Simulation summary

r2SCAN+rVV10 gives ordered InSe0.25S0.75 (space group Pmn21) (remark: elastically unstable) a C11 of 54.1 GPa, a C12 of 7.5 GPa, a C13 of 4.9 GPa, a C22 of 24.2 GPa, a C23 of 3.7 GPa and a C33 of 36.6 GPa.